Within r²SCAN on r²SCAN+rVV10 geometries, the reaction Si-H + NH3 → Si-NH2 + H2 of one molecule with one Si-H bond in Si-rich hydrogenated amorphous silicon nitride (a-SiN:H, 13 at.% H, Si$_{52}$N$_{56}$H$_{16}$ supercell) (minimum over the sampled bonds of this type) (remark: the same calculation in r2SCAN+rVV10 missed its lab check on reaction energies; the glass is a bond-switching model) is found to have a reaction energy E$_{rxn}$ (w.r.t. the isolated molecule and bare glass, by-product outgassed, negative if downhill) of -0.69 eV. The C-H interstitial pair in RuAl (ruthenium monoaluminide) (Pm$\bar{3}$m, no. 221) (CsCl type structure, 108-site supercell, 1.99 Å apart, sharing 3 host neighbours, C beside 2 Al and 4 Ru, H beside 2 Al and 2 Ru) was studied in PBEsol on rescaled r²SCAN geometries (remark: not checked against measurements), where its binding energy E$_{b}$ (positive values indicate an attractive interaction) equals -0.654 eV.